Simulation summary

amorphous indium zinc oxide with an atomic In:Zn ratio of 5:1, In atom (bonded to 5 O; 2.90 Å from the defect) at interstitial H (charge -1; as a hydroxyl; nearest metals Zn at 2.5 Å, In at 2.6 Å, In at 2.9 Å, In at 2.9 Å and In at 3.0 Å) | LAK on r2SCAN geometries (remark: such values missed their lab check, which had only other elements; a learned potential made the glass; it may ionize in a larger cell; metals trap two of the electrons, and in HSE06 such forms are almost never as stable as charge +1) | ¹¹⁵In nuclear quadrupole coupling constant (C_Q) 125 MHz
a-In–Ga–Zn–O with cation ratio In:Ga:Zn = 3:1:1, In atom (bonded to 5 O and 1 H; to 5 O without the defect; 2.18 Å from the defect) at interstitial H (charge -1; as H on metal; nearest metals In at 1.8 Å, In at 2.2 Å, In at 2.8 Å, Ga at 3.6 Å and In at 3.6 Å) | r2SCAN meta-GGA (remark: such values missed their lab check, which had only other elements; a learned potential made the glass; the structure isn't a minimum in HSE06; usually not the lowest form at this charge; includes a lasting rearrangement of the glass) | ¹¹⁵In nuclear quadrupole coupling constant (C_Q) -262 MHz | η$_Q$ 0.34
amorphous indium gallium oxide with an atomic In:Ga ratio of 3:1, In atom (bonded to 5 O at 2.12 to 2.22 Å) (the lower in coupling of 2 such), quenched structure 8, no defects | r2SCAN meta-GGA (remark: such values missed their lab check, which had only other elements; a learned potential made the glass) | ¹¹⁵In nuclear quadrupole coupling constant (C_Q) -136 MHz | η$_Q$ 0.44
amorphous In-Zn oxide (In:Zn = 2:1), In atom (bonded to 6 O at 2.11 to 2.33 Å), defect-free, quenched sample 4 | r2SCAN meta-GGA (remark: such values missed their lab check, which had only other elements; a learned potential made the glass) | ¹¹⁵In nuclear quadrupole coupling constant (C_Q) 84 MHz | η$_Q$ 0.18
amorphous indium gallium oxide with an atomic In:Ga ratio of 2:1, In atom (bonded to 6 O; 2.70 Å from the defect) at interstitial H (charge -1; as a hydroxyl; nearest metals Ga at 2.4 Å, In at 2.7 Å, In at 2.8 Å, Ga at 2.8 Å and In at 3.0 Å) | HSE06 on r2SCAN geometries (remark: such values missed their lab check, which had only other elements; a learned potential made the glass; it may ionize in a larger cell; metals trap two of the electrons, and in HSE06 such forms are almost never as stable as charge +1) | ¹¹⁵In nuclear quadrupole coupling constant (C_Q) 308 MHz
amorphous In-Ga-Zn oxide (In:Ga:Zn = 3:2:1), In atom (with a share of the trapped electrons; neighbours O at 2.22, 2.23, 2.27, 2.43 and 2.58 Å; nearest metal Ga at 2.88 Å; 1.66 Å from the defect) at an O vacancy (charge 0; the missing O was bonded to 1 In and 2 Ga; nearest metals In at 1.7 Å, Ga at 1.8 Å, Ga at 2.6 Å, Ga at 3.1 Å and In at 3.8 Å) | HSE06 on r2SCAN geometries (remark: such values missed their lab check, which had only other elements; a learned potential made the glass) | ¹¹⁵In nuclear quadrupole coupling constant (C_Q) 105 MHz | η$_Q$ 0.69
a-In–Ga–Zn–O with cation ratio In:Ga:Zn = 10:1:1, In atom (neighbours O at 2.07, 2.12, 2.15 and 2.16 Å; H at 1.89 Å; nearest metal In at 3.30 Å; 1.9 Å from the defect) at an O vacancy holding one H (charge -1; as H on metal; the missing O was bonded to 3 In and 1 Ga; nearest metals In at 1.8 Å, Ga at 1.9 Å, In at 2.4 Å, In at 2.8 Å and In at 3.4 Å) | LAK on r2SCAN geometries (remark: such values missed their lab check, which had only other elements; a learned potential made the glass; it may ionize in a larger cell; metals trap two of the electrons, and in HSE06 such forms are almost never as stable as charge +1; the sign means little, as η is near 1) | ¹¹⁵In nuclear quadrupole coupling constant (C_Q) -230 MHz | η$_Q$ 0.93